Q: What does r2SCAN on r2SCAN+rVV10 geometries give for a surface Zn atom (bonded to 3 O, and to F of the adsorbate; 1.2 Å below the adsorbate-free surface's top heavy atom) beside reacted NF3 (split into NO (with O from the slab, on O) and 3 × F (on Zn)) on hydroxylated (0001) surface of wurtzite ZnO with 5.6 bridging OH groups per nm² (coverage 0.92 × 10¹⁴ cm⁻²) (remark: the slab has an unscreened polarization field; other products may be lower)?
A: The net Bader charge of the zinc atom in the ground state is 1.36 e and the Bader charge on Zn in the core-hole state, including the charge of the hole is 1.95 e.